With PET-MAD-S 1.6 (machine-learned potential), we obtain for B20 CoSi [P213] (+1.5% biaxial strain in the (111) plane, other dimensions held) a strain energy per atom of 7.183 meV atom⁻¹ and an average in-plane stress (σxx + σyy)/2 (tensile > 0) of 7.032 GPa.